Calculated properties

| compound | space group | case | functional | valence band maximum below the vacuum level [eV] |
|---|---|---|---|---|
| (0 1 0) CsHgBrI2 surface | P21/m, monoclinic | film thickness 10.1 Å | hybrid DFT (HSE06) | 6.65 |